Calculations on a neutral Zr-on-Cu antisite in ZrCu4Zn (F-43m) (24-atom cell) with r²SCAN+rVV10 yield a density of states within about 0.4 eV of the Fermi level of 0.451 states/eV per atom.
With r²SCAN0, we obtain for the point defect Lu_Ho in Ho2CN2O2 (P-3m1) (1 of 8 replaced) a net spin moment of the cell of 28 μB and a largest spin moment on one atom of 3.963 μB.